First-principles data

wurtzite GaN, phosphorus–phosphorus defect pair (PN–PN), charge +1, spin 1/2, about Cs symmetry, nucleus: Ga with 2 N at 1.87 Å and 2 P at 2.23 Å, 2.23 Å from the atom with the most spin | DD-PBE0 on HSE06 geometries (remark: this charge is never the stable one; the isotropic part lacks core polarization) | ⁶⁹Ga isotropic hyperfine coupling: -66.8 MHz | dipolar hyperfine coupling T(⁶⁹Ga) (A∥ = A_iso + 2T): 26.2 MHz